{"compound": "hexagonal YSc5In3", "space_group": "P63/mcm", "method": "r2SCAN meta-GGA", "bulk modulus [GPa]": 67}